m-hafnium dioxide, (Ba_Hf–v_O) defect complex, charge +1, spin 1/2, on the O site with 3 Hf at a mean 2.08 Å, about C1 symmetry, nucleus: O with 2 Hf at 2.07 to 2.25 Å, 1 O at 2.31 Å and 1 Ba at 2.42 Å, with the most spin
functional: HSE06 hybrid DFT
remark: this charge is never the stable one
spin-up minus spin-down p occupation in the atom's PAW sphere: 0.580 electrons

zincite (zinc(II) oxide), (S_O–v_Zn) defect complex, charge -1, spin 1/2, about Cs symmetry, nucleus: O with 3 Zn at 1.90 Å, 2.99 Å from the atom with the most spin
functional: HSE06 hybrid DFT
remark: this charge is never the stable one
spin-up minus spin-down p occupation in the atom's PAW sphere: 0.087 electrons

rutile stannic oxide, point defect Ca_Sn, charge -1, spin 1/2, about Cs symmetry, nucleus: O with 3 Sn at 2.07 to 2.10 Å, 2.84 Å from the atom with the most spin, mean of 2 alike
functional: HSE06 hybrid DFT
spin-up minus spin-down p occupation in the atom's PAW sphere: 0.019 electrons

wurtzite gallium(III) nitride [P6₃mc], (Ge_Ga–Nᵢ) defect complex, charge +1, spin 1/2, about C1 symmetry, nucleus: N with 4 Ga at 1.93 to 1.96 Å, 2.83 Å from the atom with the most spin
functional: HSE06 hybrid DFT
spin-up minus spin-down p occupation in the atom's PAW sphere: 0.027 electrons

C-type yttrium(III) oxide, point defect Zn_Y, charge -2, spin 1/2, on the Y site with 6 O at a mean 2.28 Å, about C1 symmetry, nucleus: O with 1 Zn at 2.00 Å and 3 Y at 2.24 to 2.29 Å, 2.0 Å from the atom with the most spin
functional: HSE06 hybrid DFT
remark: this charge is never the stable one
spin-up minus spin-down p occupation in the atom's PAW sphere: 0.032 electrons

β-gallia, (Li_Ga–v_O) defect complex, charge +1, spin 1/2, on the Ga site with 4 O at a mean 1.84 Å and the O site with 3 Ga at a mean 1.91 Å, about C1 symmetry, nucleus: O with 3 Ga at 1.86 to 1.90 Å, 2.9 Å from the atom with the most spin
functional: HSE06 hybrid DFT
spin-up minus spin-down p occupation in the atom's PAW sphere: 0.024 electrons

alpha-quartz SiO2 [P3221], As on Si's site next to Ga on Si's site, charge +1, spin 1/2, about C1 symmetry, nucleus: O with 1 Si at 1.70 Å and 1 Ga at 1.94 Å, with the most spin
functional: HSE06 hybrid DFT
remark: HSE06, which gave the structure, may spread the hole too far
spin-up minus spin-down p occupation in the atom's PAW sphere: 0.677 electrons

α-Al2O3 [R-3c], Rh on Al's site, charge +1, spin 1/2, about C1 symmetry, nucleus: O with 3 Al at 1.86 to 2.00 Å and 1 Rh at 1.95 Å, 1.95 Å from the atom with the most spin
functional: HSE06 hybrid DFT
spin-up minus spin-down p occupation in the atom's PAW sphere: 0.034 electrons

α-quartz germanium oxide [P3₁21], (F_O–Si_Ge) defect complex, charge 0, spin 1/2, about C1 symmetry, nucleus: O with 2 Ge at 1.73 to 1.78 Å, 1.78 Å from the atom with the most spin
functional: HSE06 hybrid DFT
remark: this charge is never the stable one
spin-up minus spin-down p occupation in the atom's PAW sphere: 0.069 electrons

m-zirconium oxide, point defect Ru_Zr, charge +2, spin 1, about C1 symmetry, nucleus: O with 1 Ru at 2.01 Å and 3 Zr at 2.21 to 2.34 Å, 2.01 Å from the atom with the most spin
functional: HSE06 hybrid DFT
remark: the ground state is unsure
spin-up minus spin-down p occupation in the atom's PAW sphere: 0.029 electrons

wurtzite AlN [P63mc], Y on Al's site next to interstitial N, charge +1, spin 1, about C1 symmetry, nucleus: N with 4 Al at 1.84 to 1.91 Å, 2.89 Å from the atom with the most spin
functional: HSE06 hybrid DFT
spin-up minus spin-down p occupation in the atom's PAW sphere: 0.019 electrons

h-boron nitride [P6₃/mmc], (C_B–v_N) defect complex, at the measured lattice, charge -1, spin 1/2, about C1 symmetry, nucleus: N with 3 B at 1.44 to 1.47 Å, 2.83 Å from the atom with the most spin
functional: HSE06 hybrid DFT
remark: this charge is never the stable one
spin-up minus spin-down p occupation in the atom's PAW sphere: 0.019 electrons

hafnon (hafnium orthosilicate), point defect Cu_Hf, charge -1, spin 1, about C2v symmetry, nucleus: O with 1 Si at 1.62 Å, 1 Cu at 2.18 Å and 1 Hf at 2.19 Å, 2.18 Å from the atom with the most spin, mean of 2 alike
functional: HSE06 hybrid DFT
spin-up minus spin-down p occupation in the atom's PAW sphere: 0.054 electrons

β-Si3N4 [P63/m], Os on Si's site, charge +1, spin 1/2, about Cs symmetry, nucleus: N with 2 Si at 1.75 Å and 1 Os at 1.96 Å, 1.96 Å from the atom with the most spin
functional: HSE06 hybrid DFT
spin-up minus spin-down p occupation in the atom's PAW sphere: 0.003 electrons

HfZrO4 [Pc], Si on Hf's site next to a vacancy of O, polar orthorhombic phase, Hf and Zr in alternate (001) planes, charge -1, spin 1/2, on the O site with 2 Hf and 1 Zr at a mean 2.11 Å, about C1 symmetry, nucleus: O with 1 Si at 1.72 Å and 2 Zr at 2.09 to 2.22 Å, 1.72 Å from the atom with the most spin
functional: HSE06 hybrid DFT
spin-up minus spin-down p occupation in the atom's PAW sphere: 0.015 electrons

disilicon dinitride oxide (Si₂N₂O) [Cmc2₁], (N_O–O_N) defect complex, charge +1, spin 1/2, about C1 symmetry, nucleus: N with 2 Si at 1.66 to 1.70 Å, part of the defect and with the most spin
functional: HSE06 hybrid DFT
spin-up minus spin-down p occupation in the atom's PAW sphere: 0.516 electrons